First-principles data

1. hexagonal delafossite ScCuO<sub>2</sub>: r²SCAN average Bader volume per Cu atom 16.3 Å³, average Bader volume per Sc atom 8.4 Å³, average Bader volume per O atom 13.1 Å³
2. CrMo<sub>5</sub>V<sub>6</sub> (#65): r²SCAN average Bader volume per V atom 10.9 Å³, average Bader volume per Mo atom 17.9 Å³, average Bader volume per Cr atom 13.8 Å³
3. AlCu<sub>14</sub>Co (#38): r²SCAN average Bader volume per Co atom 12.9 Å³, average Bader volume per Cu atom 11.8 Å³, average Bader volume per Al atom 6.5 Å³
4. CrGeSbO<sub>6</sub> (#102): r²SCAN+U average Bader volume per Cr atom 7.6 Å³, average Bader volume per Ge atom 6.1 Å³, average Bader volume per Sb atom 8.8 Å³, average Bader volume per O atom 11.7 Å³
5. Sn<sub>4</sub>InMg<sub>3</sub> (#123): r²SCAN average Bader volume per Mg atom 8.1 Å³, average Bader volume per In atom 27.1 Å³, average Bader volume per Sn atom 35.9 Å³
6. RbCmSe2 (R-3m): r²SCAN+rVV10 average Bader volume per Rb atom 28.4 Å³, average Bader volume of Cm 20.9 Å³, average Bader volume per Se atom 38.2 Å³
7. C<sub>6</sub>H<sub>16</sub>B<sub>10</sub> (#2): r²SCAN+rVV10 average Bader volume per C atom 9.9 Å³, average Bader volume per H atom 9.6 Å³, average Bader volume per B atom 5.9 Å³
8. Ni<sub>5</sub>MgLa<sub>12</sub> (#71): r²SCAN average Bader volume per La atom 30.7 Å³, average Bader volume per Mg atom 37.4 Å³, average Bader volume per Ni atom 24.2 Å³
9. L21 AlMnNi<sub>2</sub>: r²SCAN average Bader volume per Ni atom 15.4 Å³, average Bader volume per Mn atom 10.8 Å³, average Bader volume per Al atom 6.3 Å³
10. BaMg3Rh (Pm-3m): r²SCAN average Bader volume per Ba atom 32.3 Å³, average Bader volume per Mg atom 12.6 Å³, average Bader volume per Rh atom 64.7 Å³
11. Ga<sub>6</sub>Ac<sub>3</sub>O<sub>14</sub> (#150): r²SCAN average Bader volume per Ga atom 8.3 Å³, average Bader volume per Ac atom 21.9 Å³, average Bader volume per O atom 14.3 Å³
12. Y<sub>2</sub>LaSb<sub>3</sub> (#164): r²SCAN+rVV10 average Bader volume per La atom 23.9 Å³, average Bader volume per Y atom 17.1 Å³, average Bader volume per Sb atom 43.1 Å³